Calculated properties

compound	system	theory	remark	enthalpy of mixing from the two-dimensional end members GeBiInSe₄ and GeBiGaSe₄ of the same structure type [meV atom⁻¹]
Ge₂Bi₂InGaSe₈	two-dimensional (2D) nanosheet	DFT (r2SCAN)	doubtful: it includes the strain energy of another functional's geometry	4.860